DFT results

When a hydroxyl's O at interstitial H (charge +1) in amorphous indium gallium oxide with an atomic In:Ga ratio of 1:5 is calculated with LAK with a full core hole on r2SCAN geometries (remark: such values missed their lab check; a learned potential made the glass; some sites include a lasting rearrangement of the glass), the O K-edge absorption centroid shift relative to the same atom without the defect, averaged over 32 sites is 0.96 eV, the O K-edge XAS center-of-mass shift relative to the same atom with no defect (bottom of the range over 32 sites) is 0.57 eV, the O K-edge XANES centroid shift vs. the same atom without the defect (max of 32 sites) is 1.53 eV, the site-to-site variation in the centroid shift of the oxygen K-edge absorption spectrum (1σ, 32 sites) is 0.24 eV, the O K-edge XAS centroid shift versus the same atom in the defect-free cell, averaged over 14 sites with 2 Ga neighbours is 1.00 eV and the O K-edge absorption centroid shift relative to the same atom without the defect, averaged over the 5 sites coordinated by 2 In and 1 Ga is 0.89 eV.

We ran LAK with a full core hole on r2SCAN geometries on the O atom (of those within 4 Å) whose 1s level changes most at an O vacancy (charge +2) in a-InGaZnO<sub>4</sub> (cooling rate 270 K/ps) (remark: such values missed their lab check; a learned potential made the glass; some sites aren't minima in HSE06; some sites include a lasting rearrangement of the glass) and found that its O K-edge absorption centroid shift relative to the same atom without the defect, averaged over 34 sites is -0.03 eV, its O K-edge XAS center-of-mass shift relative to the same atom with no defect (bottom of the range over 34 sites) is -0.94 eV, its O K-edge XANES centroid shift vs. the same atom without the defect (max of 34 sites) is 0.56 eV, its site-to-site variation in the centroid shift of the oxygen K-edge absorption spectrum (1σ, 34 sites) is 0.32 eV, its O K-edge absorption centroid shift relative to the same atom without the defect, averaged over the 4 sites coordinated by 2 In and 1 Ga is -0.10 eV and its O K-edge absorption centroid shift relative to the same atom without the defect, averaged over the 3 sites coordinated by 2 In and 2 Zn is 0.06 eV.